Simulation summary

Formula	Symmetry	System	lab value	Method	Remark	Result
CrPd₂Au	P4/mmm, no. 123	W_Cr, 1/8 substitution	-	r2SCAN+rVV10	doubtful: it includes the strain energy of another functional's geometry	energy of substitution 0.6 eV
Na3VBr6	C2	(100) surface, 13.4 Å film	-	HSE06	doubtful: this k-mesh is coarse for a metal	E_vac − E_VBM 7.1 eV
MgAl₂O₄	I4₁/amd, no. 141	Au_Al, 1/8 substitution	-	DD-PBE0	-	theoretical maximum bandgap in the neighbourhood of the Fermi energy 4.037 eV; theoretical HOMO-LUMO gap 4.037 eV
Bi3InTe6	Cmc21	neutral Bi vacancy (site 1 of 2), 40-atom cell, from the pure elements	-	PET-OMat-S (machine-learned potential)	-	defect formation energy 1.2 eV
In₃P₂As (100)	C2, no. 5	12.6 Å thick film	-	r²SCAN	-	electron affinity 4.0 eV
Si3C	Cmcm	-	-	HSE06	-	density of states N(E) averaged over approximately EF ± 0.4 eV 0.048 states/eV per atom
In₄GaP₅ (100)	I4̄m2, no. 119	8.2 Å thick film	bulk Ga0.2In0.8P (alloy, F-43m): band gap = 1.54 eV (single crystal, 300 K, direct, absorption)	HSEsol	-	theoretical E_gap 1.9 eV
TiPt₆Ga	P4/mmm, no. 123	-	-	r²SCAN	-	density of states N(E) averaged over approximately EF ± 0.4 eV 0.466 states/eV per atom